## Sc$_3$HfRu$_8$ in R3m, No. 160
PBE+rVV10L results
remark: doubtful: it includes the strain energy of another functional's geometry
formation energy: -0.3 eV/atom